Calculated properties

DFT-r2SCAN gives Si on Hf's site next to Zr on Hf's site in monoclinic HfO2 (P21/c) (charge -1, C1 symmetry, local vibrational mode: the 2nd highest of 2, mainly a stretch of O-Si) (remark: its lab check passed, but had no case like this; may lie within the host's longitudinal optical band) a harmonic vibrational frequency shift on substituting ³⁰Si for the defect's ²⁸Si of -5.6 cm⁻¹.
harmonic transition-state theory on optB88-vdW//rev-vdW-DF2 predicts that the reaction Ni(dmap)2* → Ni(CH3N(CH3)CH2C(CH3)O)(dmap)* + H* on Ni/Si-terminated NiSi(111) precovered with 2.6 N(CH3)2 per nm² (1.54 nm² cell, dmap: 1-dimethylamino-2-propoxide) (remark: the same calculation in rev-vdW-DF2 missed its lab check on clean surfaces' barriers; the layer rearranges into a higher form than its reference, and a lower one may exist; a lower path, on which other bonds change too, may exist; may be too fast, as any rise to the separated fragments isn't counted) has a log10 of the forward rate coefficient in s⁻¹ at 200 °C of -8.3, a log10 of the forward rate coefficient in s⁻¹ at 300 °C of -4.5 and a log10 of the forward rate coefficient in s⁻¹ at 400 °C of -1.8.
RPBE//rev-vdW-DF2 gives the reaction Mo(CH2CHCH2)Cp(CO)2* → Mo(cyclo[CCHCHCHCH])(CH2CHCH2)(CO)2* + H* on Mo(321) an E_TS − E(gas-phase reactant) of -1.36 eV.
LC-ωPBE-D3(BJ)/SMD//B3LYP-D4 predicts that the aqueous reaction of HF2⁻ with [Al(OH)3-OSi(OH)3]⁻ (a cluster representing a silicate of Al) that breaks the Al–O bond (3 extra explicit H2O, [etchant] = 1 M, incoming ligand coordinates to the metal first) (remark: this method missed its lab check; the change with temperature is unreliable; continuum solvation is poor at so high a charge; the metal has fewer neighbors than in many solids, so may react far more easily than its film; the metal may hold too few waters; ωB97M-V's barriers on metals are below measured ones; forms with a further bridge, which can be much lower, were left out) has a lg(k/s⁻¹) per bond from Eyring theory at 80 °C and c(etchant) = 1 mol/L of 5.8.
HSE06 ΔSCF on r²SCAN+rVV10 geometries predicts that a C atom (in C2H6Ga; bonded to 3 H and Ga; C-Ga 1.94 Å) of reacted GaMe3 (split into C2H6Ga (on O) and CH3 (on Ga)) on bare (010) β-Ga2O3 (adsorbed at a surface density of 0.73 × 10¹⁴ per cm²) (remark: its lab check passed, but had no case like this; the surface is metastable, as it has a lower form; other products may be lower) has a binding energy E_b of the carbon 1s level with respect to the vacuum level of the surface without adsorbates (calibrated to one measured line) of 289.34 eV.
DFT-r2SCAN gives a pair made of an oxygen substitutional on arsenic and a carbon substitutional on arsenic (O(As)–C(As)) in B3 aluminum arsenide (charge 0, Cs symmetry, local vibrational mode: the 10th highest of 12 found about its light atoms, mostly of atoms other than the defect's C and O, in a phonon gap) (remark: further local modes may be missing) a mode kinetic energy fraction on the smaller contributor of 2 nearby As atoms of 0.03.
HSE06 on r²SCAN geometries predicts that an O atom (bonded to 4 Zn at 1.96 to 2.00 Å) (the lower in coupling of 2 such) in amorphous gallium-zinc oxide (1:5 Ga:Zn) (melt-quench model no. 4, without defects) (remark: such values missed their lab check; a learned potential made the glass) has a ¹⁷O NMR quadrupolar coupling parameter C_Q of -1.81 MHz.
LC-ωPBE-D3(BJ)/SMD//B3LYP-D4 predicts that the aqueous cleavage of the Sc-O bond of Sc(OH)2(H2O)-OSc(OH)2(H2O) (a cluster model of Sc2O3) by HCl (3 further explicit waters, etchant at 1 mol/L, its parts already together, a path on which the metal first binds the new group) (remark: this method missed its lab check; includes the metal's uptake of water; the metal may hold too few waters; forms with a further bridge, which can be much lower, were left out) has a Gibbs energy change ΔG for forming the prereaction complex from the separated reactants at 25 °C of -116.3 kJ/mol, a Gibbs free energy of the intermediate (bond intact, new non-water ligand on the metal) relative to the separated reactants at 25 °C of -126.3 kJ/mol, a free energy of the second transition state (Sc–O bond breaking) relative to the isolated reactants at 25 °C of -82.8 kJ/mol and a Gibbs free energy of the product complex relative to the separated reactants at 25 °C of -93.9 kJ/mol.